First-principles data

When VAu5Ag2 (I4/mmm) is calculated with DFT (PBEsol), the bulk modulus is 154 GPa.

We ran GLLB-SC on BaPbSn2O6 (Amm2) and found that its hole mass (harmonic mean over directions) is 1.493 m_e.